LAK run on F_O in the Ti3AlC(001)/m-HfO2(001)/Ti3AlC(001) stack, 2.7 Å from the terminating plane of the electrode at interface 1, local bonding 2 Hf + 1 Ti, density per area 7.5×10¹³ cm⁻² (remark: one site in one model; the defect moves or rebonds away from this site; not checked against measurements) finished: formation energy at the Fermi energy of the electrode, using F2 and O2 molecules as chemical potential references = 0.65 eV
GGA-PBEsol run on interstitial O at the Σ5 (210)[001] symmetric tilt grain boundary in fcc Cu, GB coverage of one O atom per 0.14 nm², uniaxial strain along the GB normal at 0 K with no lateral strain, 30-site bicrystal supercell, shortest dimension 3.6 Å, 12 Å between GBs, zero strain at the solute-free bicrystal length, positive in tension (remark: not fully relaxed; a rearranged structure's, as it has already given way in part) finished: normal traction at 15% strain = 6.8 GPa
rev-vdW-DF2 run on bare rutile SnO2(110), ordered monolayer of the thiol C4H10S (R-SH → RS* + H*, R = butyl, H* on a surface anion), 2.33 molecules/nm², 1 per cell (remark: this kind of calculation missed its lab check; sensitive to the slab's thickness) finished: film thickness from the topmost atom of the uncoated substrate to the topmost atom of the monolayer, ignoring hydrogen = 3.1 Å
PBE0-D3(BJ) run on gas-phase reaction PH2(iPr) → PH2 + iPr finished: bond dissociation enthalpy at 298 K = 270.3 kJ mol⁻¹, reaction entropy ΔSr (298 K, 1 bar) = 176 J/(mol K)
PBEsol ΔSCF on r²SCAN+rVV10 geometries run on amorphous InGaZnO4 with 6.9 OH per nm², surface Ga atom (bonded to H and 3 O; 1.0 Å below the adsorbate-free surface's top heavy atom) beside reacted SiH(NMe2)3 (split into C6H18N3Si (on O) and H (on Ga)), coverage 0.86 per nm² (remark: its lab check passed, but had no case like this; one small patch, and a learned potential made the glass; the surface is metastable, as it has a lower form; its calibration, in a metal, may not carry over; other products may be lower) finished: Ga 2p3/2 BE (vs. E_vac of the adsorbate-free surface, one-point calibration to experiment) = 1121.76 eV
harmonic transition-state theory on RPBE//rev-vdW-DF2 run on the reaction AlCpI2* → AlCpI* + I* on Al/Ir-terminated IrAl(110) (remark: no saddle was found on the path) finished: 200 °C forward rate constant, log10(k/s⁻¹) = 8.3, 300 °C forward rate constant, log10(k/s⁻¹) = 9.3, 400 °C forward rate constant, log10(k/s⁻¹) = 10.0, common logarithm of the rate constant of the back reaction in s⁻¹ per site, at 300 °C and unit coverages = 4.8, reactive sticking coefficient at 300 °C (log10) = 0.0
transition-state theory on HSE06-D3(BJ)//r²SCAN+rVV10 run on am-SiO2 with 4.1 F per nm² of surface, ligand transfer F* + SiCl4 → Cl* + SiFCl3, which hands Cl to a top Si atom (originally bonded to 3 O and 1 F), 1.45 nm^2 surface supercell (remark: r2SCAN+rVV10 missed its lab check on barriers; one patch of a glass that a learned potential made) finished: log10 of the reaction rate per free site (s⁻¹) from the gas at 1 Torr and 150 °C = -18.4, log10 of the reaction rate per free site (s⁻¹) from the gas at 1 Torr and 250 °C = -14.7, log10 of the reaction rate per free site (s⁻¹) from the gas at 1 Torr and 350 °C = -12.1, log10 of the rate constant (s⁻¹) from the adsorbed state at 150 °C = -14.5, log10 of the rate constant (s⁻¹) from the adsorbed state at 250 °C = -9.4, log10 of the rate constant (s⁻¹) from the adsorbed state at 350 °C = -6.0
rev-vdW-DF2 run on RhCl(PF3)(ads) → RhCl(ads) + PF3(ads) on N-covered Rh(111), initial N coverage 6.0 atoms nm⁻², cell cross-section 1.01 nm^2 (remark: this method missed its lab check on clean surfaces' barriers; the layer has a lower arrangement that the search missed) finished: ETS − EIS, with the adsorbed reactant as initial state = 1.15 eV, TS energy shift, covered minus clean surface, gas-referenced = 1.04 eV
ωB97M-V//PBE0-D3(BJ) run on the gas-phase reaction SiCl3OC(CH3)(CHC(CH3)(O)) → CH3CCC(CH3)O + SiCl3OH (remark: this method missed its lab check on main-group barriers) finished: activation enthalpy at 298 K (one step) = 312.9 kJ mol⁻¹
r²SCAN+rVV10 run on a free-standing (-101) film of 16 cation layers cut from monoclinic (P21/c) HfO2, bare (remark: not checked against measurements) finished: separation of cation layers 1 and 2 (layer 1 outermost, mean of the two faces) = 1.790 Å, separation of cation layers 2 and 3 (layer 1 outermost, mean of the two faces) = 1.952 Å, separation of cation layers 3 and 4 (layer 1 outermost, mean of the two faces) = 1.986 Å, separation of cation layers 4 and 5 (layer 1 outermost, mean of the two faces) = 1.956 Å, separation of cation layers 5 and 6 (layer 1 outermost, mean of the two faces) = 1.966 Å, separation of cation layers 6 and 7 (layer 1 outermost, mean of the two faces) = 1.969 Å
transition-state theory on r²SCAN+rVV10 run on clean (100)-oriented TiN surface, reaction [C6H6N]* + Hf(NMe2)4 → NMe2* + [C6H6N]Hf(NMe2)3 (Hf(NMe2)4 = tetrakis(dimethylamido)hafnium) at a full inhibitor layer of aniline (bound by aniline → C6H6N* + ½ H2; 4.5 per nm²), 1.78 nm² supercell, gas pressure 10 Pa (remark: not checked against measurements; from a constrained structure, not a true saddle; its electronic state is in doubt; the final products' energy is unknown; with estimated vibrations) finished: log10 of the net turnover frequency in s⁻¹ at 150 °C, neglecting competing reactions = -47.4, log10 of the net turnover frequency in s⁻¹ at 250 °C, neglecting competing reactions = -39.8, log10 of the net turnover frequency in s⁻¹ at 350 °C, neglecting competing reactions = -34.6
CCSD(T)//ωB97X-D3(BJ) run on gas-phase dissociation MoCpMe → MoCp + CH3 (remark: not checked against measurements; some of this molecule's thresholds have a large triples correction) finished: bond strength (BDE, 0 K) = 3.15 eV
GGA-PBEsol run on TiO2 in the rutile structure with Hf occupying 1 of the Ti sites in 8 formula units, monoclinic Cm structure, (110) film constrained to the MoO2 lattice, directions refer to the ideal rutile cell, taking a ≤ b (remark: not checked against measurements; for one orientation of the dopants) finished: length of lattice vector a = 4.781 Å, b-axis lattice constant = 4.781 Å, c = 2.773 Å, V/Z = 31.68 Å3, maximum absolute deviation of the lattice angles α, β, γ from 90° = 2.2 °
rev-vdW-DF2//r²SCAN+rVV10 run on Ge(100)-2×1 with both atoms of every dimer capped by a single H, reaction Ge-H* + InMe3 → Ge-InMe2* + CH4 (ligand exchange on a hydrogen-ended surface), periodic surface cell, 1.28 nm² (remark: not checked against measurements) finished: energy of adsorption before reaction, with negative values for bound states = -0.47 eV, reaction energy after desorption of the gaseous product, relative to the separated reactants = -1.48 eV, reaction energy to the adsorbed product state, referenced to the separated reactants, before desorption = -1.59 eV, energy of desorption of the gaseous product = 0.12 eV
HSE06 run on V_O with added H near the a-Al2O3/a-InGa3Zn2O8 interface, in the amorphous Al2O3, 0.7 Å away from interface 1 (remark: one site in one model; the passivant doesn't stay bonded at the defect) finished: spin-only total magnetic moment of the supercell, charge state +3 = 0.00 μ_B, shortest bond length of the H atom, to O, charge state +3 = 1.001 Å, IAO charge of the H atom, charge state +3 = 0.39 e
ωB97M-V/SMD//B3LYP-D4 run on third transition state in the aqueous cleavage of the B-N bond of B(OH)2-NHBH2 (a cluster model of boron nitride) by water (helped by H3PO4), 3 further explicit waters, etchant at 1 mol/L, associative path; at this point: B-N breaks finished: Wiberg index of the scissile B–N bond to the leaving group = 0.30, IAO-derived charge of the boron center = 0.93 e, IAO charge on the leaving N = -0.76 e
ωB97M-V/SMD//B3LYP-D4 with 12 explicit outer waters plus a DLPNO-CCSD(T) correction found without them run on aqueous deprotonation step [NbOCl2(OH)2(H2O)]⁻ → [NbOCl2(OH)3]²⁻ + H⁺ (remark: the same calculation in ωB97M-V/SMD missed its lab check; the method's mean absolute error on like measurements is 1.9 log units) finished: acid dissociation constant (pKa) at 25 °C = 5.1
transition-state theory on optB88-vdW//r²SCAN+rVV10 run on bare molybdenum(110), trimethylgallium adsorbed on a full inhibitor layer of butanethiol (bound by BuSH → C4H9S* + ½ H2; 5.9 per nm²), less one molecule per cell,, 1.54 nm² supercell, gas pressure 10 Pa (remark: not checked against measurements; with estimated vibrations) finished: lg θeq for molecular adsorption at 250 °C, with no reactions considered = -7.6
r²SCAN+rVV10 run on monoclinic (P21/c) HfO2 with V on 12.5% of the cation sites and N on 6.25% of the anion sites, stress-free, one quasi-random Hf28V4O60N4 cell (remark: not checked against measurements) finished: smallest of the three pseudocubic lattice parameters = 5.074 Å, intermediate pseudocubic lattice constant = 5.126 Å, longest edge of the pseudocubic cell = 5.283 Å
HSE06 run on cubic Y2O3 (Ia-3), N on O's site next to a vacancy of O, in the lowest form on its migration path (remark: a rival form or path lies close; not checked against measurements) finished: algebraically smallest eigenvalue of Pij, the elastic dipole tensor, in the +1 charge state with EF at the valence-band edge (positive if the crystal expands) = -0.2 eV, elastic dipole P_mid (intermediate eigenvalue, positive for outward expansion of the crystal), charge +1, EF = VBM = 5.6 eV, largest eigenvalue of the defect force-dipole tensor at charge +1, with the Fermi level at the valence band edge (positive when the defect expands the lattice) = 6.6 eV
LAK on r²SCAN geometries run on amorphous 1:2:1 indium-gallium-zinc oxide, O atom (bonded to 2 In and 1 Ga; 3.71 Å from the defect) at interstitial H (charge +1; as a hydroxyl; nearest metals In at 2.7 Å, Ga at 2.9 Å, In at 2.9 Å, Ga at 3.2 Å and Ga at 3.3 Å) (remark: such values missed their lab check; a learned potential made the glass; includes a lasting rearrangement of the glass) finished: ¹⁷O QCC (C_Q) = 3.41 MHz
harmonic transition-state theory on RPBE//rev-vdW-DF2 run on formation of Mo(NH)Cl2* and OH* from Mo(NH)(OH)Cl2* on the Mo/N-terminated (001) facet of β-phase Mo2N (remark: the program warned about an electronic state) finished: 200 °C forward rate constant, log10(k/s⁻¹) = 1.6, 300 °C forward rate constant, log10(k/s⁻¹) = 3.7, 400 °C forward rate constant, log10(k/s⁻¹) = 5.1, common logarithm of the rate constant of the back reaction in s⁻¹ per site, at 300 °C and unit coverages = 9.6
PW6B95-D3(BJ)//ωB97X-D3(BJ) run on product complex (PC) for the silylation MoF5(g) + SiH4(g) → Mo(SiH3)F4(g) + HF(g), S = 1/2 (remark: not checked against measurements) finished: 298 K enthalpy referenced to the isolated reactants = 40.1 kJ mol⁻¹
r²SCAN on r²SCAN+rVV10 geometries run on Si(100)-(2×1), with one H on each dimer atom, Ti atom (in C6H18N3Ti; bonded to 3 N, and to Si of the surface) of the adsorbed product of the step Si-H* + Ti(NMe2)4 → Si-Ti(NMe2)3* + HNMe2, coverage 0.85 per nm² (remark: the product may have lower forms) finished: ground-state QTAIM charge of Ti = 1.87 e, Ti Bader charge (core-hole state, incl. hole charge) = 1.53 e, increase in the adsorbate's Bader electron population with the core hole (an overestimate of the charge transfer) = 0.48
PBE0-D3(BJ)//ωB97X-D3(BJ) run on gaseous Fe(C4H6)⁻, quartet, anion of: (butadiene)iron (remark: a ground state's spin is unsure) finished: sextet–quartet electronic energy gap, E(sextet) − E(quartet) = 0.06 eV
r²SCAN+rVV10//rev-vdW-DF2 run on dissociation of adsorbed SiF into adsorbed F and Si on the Ni/Si-terminated NiSi(111) surface (remark: the same calculation in rev-vdW-DF2 missed its lab check; the surface itself rearranges; only an estimate, as no saddle converged) finished: ETS − EIS, with the adsorbed reactant as initial state = 0.81 eV
PBE0-D3(BJ)//ωB97X-D3(BJ) run on capture of a free electron by vapor-phase RuI2(CO) with dissociation to RuI2⁻ + CO (remark: not checked against measurements) finished: thermodynamic threshold energy at 0 K = -1.07 eV
PBEsol + Boltzmann transport with a constant mean free path run on In2PdLi (Fm-3m), r²SCAN geometry (remark: the same calculation in r2SCAN missed its lab check) finished: ordinary RH at 295 K (low-field limit, negative if electron-like) = 0.598 ×10⁻¹⁰ m³/C
RPBE//rev-vdW-DF2 run on CHCCHCHCHCHO(a) → CHCCHCCHCHO(a) + H(a) on the Ru(0001) facet (remark: not checked against measurements) finished: reaction energy for separately adsorbed reactants and products = -0.25 eV
r²SCAN+rVV10 run on one Ta atom on free-standing monolayer 1T-PtSe2 with one Pt vacancy, where it lands from above (remark: the atom pulls one of the sheet's from its place) finished: net Bader charge of Ta = 1.86 e, Hirshfeld magnetic moment of Ta = 0.35 μ_B, spin moment of the whole cell (N↑ − N↓) = 1 μ_B, shortest Ta-Se distance = 2.49 Å, shortest Ta-Pt distance = 3.25 Å
r²SCAN with semicore states run on amorphous In-Ga oxide (In:Ga = 1:1), O atom (bonded to 2 In and 1 Ga at 1.88 to 2.09 Å), defect-free, quenched sample 1 (remark: such values missed their lab check; a learned potential made the glass; the sign means little, as η is near 1) finished: ¹⁷O QCC (C_Q) = 4.98 MHz
r²SCAN+rVV10 run on theta-Al2O3 (100) slab model (space group C2/m, 6 cation layers, no substrate), hkl for a 11.8 × 2.9 × 5.6 Å cell, 2×1 in-plane cell, +5 H2O per face per 33 Å² (remark: not checked against measurements) finished: relative energy (bulk R-3c corundum plus free H2O at 0 K taken as zero) = -106.4 meV per cation, energy of the crystal that it was cut from relative to the bulk α (corundum, R-3c) phase = 76.9 meV per cation